Computed values

SrNi₂(PO₄)₂·2H₂O [C2/m, #12], (201̄) face, top layer half a layer of SrNi₂, then 2 O, from the bulk band edges
functional: HSE06
ionization potential: 6.6 eV

Cs₃AsSe₄ [Pnma, #62], (011) face, top layer Se, then Cs, from the bulk band edges
functional: r2SCAN+rVV10
ionization potential: 4.9 eV

Zr₂Sc₂O₇ [C2/m, #12], (001) face, top layer half a layer of Sc, then 2 O, from the bulk band edges
functional: HSE06
ionization potential: 7.4 eV

Ge₇Si₉ [Pm, #6], (100) face, top layer Ge₂Si₂, then Ge₂Si₂, Ge₂Si₂ and GeSi₃, from the bulk band edges
functional: HSE06
ionization potential: 5.0 eV

Li₃Cs₂I₅ [C2/m, #12], (001) face, top layer half a layer of Li, then I, from the bulk band edges
functional: HSE06
ionization potential: 6.8 eV

SnNa₄O₄ [P1̄, #2], (22̄1) face, top layer NaO (out of SnNa4O4), then Na3SnO3 (out of SnNa4O4) and SnNa4O4, from the bulk band edges
functional: r2SCAN
ionization potential: 5.0 eV

GaLiRb₂F₆ [R3̄m, #166], (0001) face, top layer half a layer of Li, then Rb, from the bulk band edges
functional: HSE06
ionization potential: 8.6 eV

FeSbO₂F₂ [C2/c, #15], (301) face, top layer FeSbO₂F₂, then FeSbO₂F₂, from the bulk band edges
functional: HSE06
ionization potential: 7.5 eV

YNiSb [F-43m], (111) surface, ending in Sb over Ni, from the bulk band edges
functional: r2SCAN
ionization potential: 5.1 eV

SrSbAsO₆ [P312, #149], (101̄0) face, top layer 2 O, then Sb, from the bulk band edges
functional: r2SCAN
ionization potential: 8.3 eV

AlLu₃O₆ [R3̄, #148], (112̄0) face, top layer half a layer of O, then O and 2 Lu, from the bulk band edges
functional: r2SCAN
ionization potential: 5.7 eV

Ga₂MgF₆ [C2/c, #15], (111̄) face, top layer half a layer of Ga₂F₂, then Ga, from the bulk band edges
functional: r2SCAN
ionization potential: 7.3 eV

La₃NS₃ [Pnma, #62], (101) face, top layer S (out of LaS₂), then LaS (out of LaS₂) and La, from the bulk band edges
functional: HSE06
ionization potential: 5.5 eV

AgAs₂F₁₂ [P1̄, #2], (100) face, top layer F, then 2 F, from the bulk band edges
functional: HSE06
ionization potential: 11.5 eV

WMo3Se4S4 [P3m1], (0001) surface, ending in S over Mo, S and S, from the bulk band edges
functional: r2SCAN+rVV10
ionization potential: 5.3 eV

BiGaPd₂Zr₂ [I4̄2d, #122], (001) face, top layer half a layer of Pd, then Zr, from the bulk band edges
functional: HSE06
ionization potential: 4.3 eV